{"formula": "amorphous Al2O3 between Mo(110) electrodes with 6.2 more O per nm²", "case": "Mo atom (bonded to 1 O at 2.19 Å, 9 Mo at 2.61 to 3.12 Å and 1 Y at 3.46 Å; bonded to the added Y; in the electrode's outer plane) at Y on Al's site (2.4 Å into the amorphous Al2O3 from the electrode's outer plane) in a stack", "xc": "PBEsol ΔSCF on r2SCAN geometries", "remark": "atoms' shifts narrowly missed their lab check; one small model of the interface; the stack has a lower, rebuilt form", "Mo 3d core-level shift (CLS) referenced to the same atom in the defect-free cell [eV]": -0.12, "initial-state contribution to the Mo 3d core-level shift relative to the same atom without the defect [eV]": -0.10, "core-hole screening contribution to the Mo 3d shift with respect to the same atom in the absence of the defect [eV]": -0.02}
{"formula": "2H-MoS2", "case": "selenium–carbon defect pair (Se_S–C_S), 2H polytype, at the measured lattice, charge 0, atom: Mo with 1 C at 2.02 Å, 4 S at 2.40 to 2.41 Å and 1 Se at 2.55 Å, 2.0 Å from the defect", "xc": "r2SCAN ΔSCF", "remark": "such values missed their lab check, which had only other elements", "Mo 3d core-level binding energy shift from the defect-free crystal [eV]": -0.22, "initial-state component of the molybdenum 3d XPS chemical shift, referenced to the defect-free host [eV]": -0.24, "screening contribution to the Mo 3d binding-energy shift with respect to the pristine crystal [eV]": 0.02}
{"formula": "bixbyite In2O3", "sg": "Ia-3", "case": "molybdenum–carbon defect pair (Mo_In–C_O), charge +3, on the In site with 6 O at 2.18 Å, atom: Mo with 1 C at 1.82 Å and 5 O at 2.02 to 2.13 Å, part of the defect", "xc": "HSE06 ΔSCF on r2SCAN geometries", "remark": "such values missed their lab check, which had only other elements", "Mo 3d BE shift referenced to the molybdenum-on-indium defect with charge +3 [eV]": -2.73}